Calculated properties

With PBEsol on r2SCAN+rVV10 geometries, we obtain for a free-standing (-111) film of 6 cation layers cut from monoclinic (P21/c) ZrO2 (bare, doped with 2 La for Zr and 1 O vacancy per 44 Å² cell, dopants in the second cation layer) (remark: not checked against measurements; includes a move of the O vacancy to the surface) a solution energy (taking up hexagonal La2O3 and giving off monoclinic ZrO2) of 0.432 eV per La and a change on doping in the vacuum-level step (face near the dopants minus far face) of -0.05 eV.